| Compound | Symmetry | System | Theory | Remark | Relaxation energy (charge -1, from the geometry of charge 0) [eV] | Huang Rhys factor (charge -1, from the geometry of charge 0) |
|---|---|---|---|---|---|---|
| alpha-quartz SiO2 | P3221 | B on Si's site next to P on Si's site, net spin 0 μB at charge 0 and 1 μB at charge -1, in a metastable form at charge 0 | HISS | one charge is never the lowest (negative U); from an extrapolated curve; such values missed their lab check | 4.44 | 95 |